{"compound": "monoclinic ordered CsAlSe₀.₅S₁.₅", "space_group": "Pm", "method": "rev-vdW-DF2", "energy of mixing from CsAlS2 and CsAlSe2 in the Ama2 structure [meV/atom]": -4.892}
{"compound": "trigonal Zn₃Ba₂", "space_group": "P3̄m1", "method": "PBEsol+D3(BJ)", "volume [Å³ per atom]": 29}
{"compound": "triclinic ordered InI₀.₅Cl₀.₅Br₂", "space_group": "P1", "method": "PET-OMat-S+D3(BJ) (machine-learned potential)", "formation energy [eV per atom]": -1.1}
{"compound": "rhombohedral Al₃WTa₂", "space_group": "R3̄m", "method": "PBEsol", "remark": "without LO-TO splitting", "highest zone-center phonon [cm⁻¹]": 568}
{"compound": "tetragonal ordered CdGe₀.₅Si₀.₅N₂", "space_group": "I4̄", "system": "with the lattice vectors of Zn₂GeSiN₄", "method": "r2SCAN+D3(BJ)-ATM", "calculated smallest direct gap [eV]": 2.792}
{"compound": "monoclinic AlWO₄", "space_group": "C2/m", "system": "(001) in-plane biaxial strain of -2%", "method": "DD-r2SCANH", "remark": "doubtful: the step to a band edge, which was taken from another method's bands, may not hold here", "calculated smallest direct gap [eV]": 2.888}
{"compound": "MgPb2SSe2", "space_group": "P-3m1", "method": "r²SCAN", "lattice constant a [Å]": 4.139, "lattice constant c [Å]": 10.31, "density [g/cm³]": 6.824, "mean distance to the nearest neighbour [Å]": 2.883}
{"compound": "hexagonal Tl₃PO₄", "space_group": "P6₃", "method": "r²SCAN", "volume [Å³ per atom]": 20}
{"compound": "rhombohedral Ir₄Sb₃AsSe₄", "space_group": "R3", "method": "r²SCAN", "volume [Å³ per atom]": 20}
{"compound": "rhombohedral Bi₂Sr₃Se₄Te₂", "space_group": "R3̄m", "system": "with the lattice vectors of Sr₃Bi₂S₄Te₂", "method": "LDA", "calculated smallest direct gap [eV]": 0.655}
{"compound": "orthorhombic Ga₂AlCa", "space_group": "Cmcm", "method": "r²SCAN", "density [g/cm³]": 4.263, "mean distance to the nearest neighbour [Å]": 2.753, "lattice constant a [Å]": 4.347, "lattice constant b [Å]": 11.01, "lattice constant c [Å]": 6.724, "mean distance from the Al site to its 9 nearest neighbours [Å]": 2.891}
{"compound": "HfZrMoCo", "space_group": "P4mm", "method": "PBEsol", "elastic constant C12 [GPa]": 160.1, "elastic constant C13 [GPa]": 109.8, "elastic constant C33 [GPa]": 261.8, "elastic constant C44 [GPa]": 49.22, "largest spin moment on one atom [μB]": 0.308, "Poisson's ratio (Hill average)": 0.356}
{"compound": "orthorhombic Ga₃Nb₃Ti₃ZrHf₂", "space_group": "Cmm2", "method": "PET-OMAD-S (machine-learned potential)", "shear modulus (Hill average) [GPa]": 25.57, "Young's modulus (Hill average) [GPa]": 71.45, "highest zone-centre vibration of the computed cell [cm⁻¹]": 241.0, "energy of mixing from HfTiNbGa and ZrTiNbGa in the P4mm structure [meV/atom]": 0.019, "Poisson's ratio (Hill average)": 0.397, "longitudinal speed of sound in a polycrystal [km/s]": 4.188}
{"compound": "tetragonal ordered Ba₀.₅Ca₀.₅AgTeF", "space_group": "P4mm", "system": "under an applied pressure of 3 GPa", "method": "r²SCAN", "volume [Å³ per atom]": 22}
{"compound": "tetragonal PtSO₄", "space_group": "I4̄", "method": "PBEsol", "electron effective mass [electron masses]": 3.74}
{"compound": "trigonal InLiP", "space_group": "P3̄m1", "method": "B1WC", "volume [Å³ per atom]": 20}